{"formula": "Sr3Ag2Sb4", "sg": "C2/m", "case": "121Sb Mössbauer spectrum", "xc": "r2SCAN+rVV10", "mean IS (vs. InSb) [mm/s]": -0.08}
{"formula": "HfZr₂Sb₃", "sg": "No. 63", "case": "121Sb nuclear gamma resonance (NGR) spectrum", "xc": "r2SCAN", "mean IS (vs. InSb) [mm/s]": 1.11}
{"formula": "Cr₃NiSb₄", "sg": "No. 164", "case": "121Sb nuclear gamma resonance (NGR) spectrum", "xc": "r2SCAN", "mean IS (vs. InSb) [mm/s]": 0.68}
{"formula": "Ca2AgAuSb2", "sg": "Pm", "case": "121Sb Mössbauer spectrum", "xc": "r2SCAN+rVV10", "mean IS (vs. InSb) [mm/s]": 0.91}